Simulation summary

Within r²SCAN+rVV10, La3SbTe3 (No. 161) is found to have a density of 6.75 g/cm³, an energy above competing phases of -16 meV/atom and a cohesive energy of 5.06 eV/atom.
Within r²SCAN+U, CuAlCrO4 (No. 15) is found to have a lead of parallel spins over the best other order of -74 meV per magnetic atom.